First-principles data

At the r2SCAN on HSE06 geometries level, the (Ti_Hf–N_i) defect complex in monoclinic hafnium oxide (charge +2, spin 1/2, about C1 symmetry, nucleus: O with 1 N at 1.35 Å, 1 Ti at 2.18 Å and 2 Hf at 2.30 to 2.43 Å, 1.35 Å from the atom with the most spin) shows a ¹⁷O nuclear quadrupole coupling e²Qq/h of -11.1 MHz and a net spin within the atom's Voronoi cell of 0.135 electrons.
According to r2SCAN on HSE06 geometries, a Se_O center in α-alumina (space group R-3c) (charge +1, spin 1/2, about C2 symmetry, nucleus: O with 4 Al at 1.83 to 1.98 Å, 2.92 Å from the atom with the most spin, mean of 2 alike) (remark: this charge is never the stable one) has a ¹⁷O nuclear quadrupole coupling e²Qq/h of -2.48 MHz and a net spin within the atom's Voronoi cell of 0.013 electrons.